DFT results

1. interstitial H near the interface of amorphous HfO2 on amorphous Al2O3, 1.9 Å into the amorphous Al2O3 from interface 2, bonded to 1 O at charge +1, bonded to 2 Hf at charge -1: HSE06 (remark: one site in one model; shallow levels aren't counted; its depth differs with its charge) stable charge with the Fermi level at the VBM of amorphous HfO2 1 e, stable charge with the Fermi level at the CBM of amorphous HfO2 -1 e
2. O_i near the a-HfO$_2$/a-SiO$_2$ interface, a-SiO$_2$, distance to interface 2 = 0.7 Å, q = 0: bonds to 1 Hf + 1 Si, q = -2: bonds to 2 Hf + 1 Si: HISS (remark: one site in one model; shallow levels aren't counted; the defect moves or rebonds away from this site; its depth differs with its charge) stable charge with the Fermi level at the VBM of amorphous HfO2 0.00 e, stable charge with the Fermi level at the CBM of amorphous HfO2 -2 e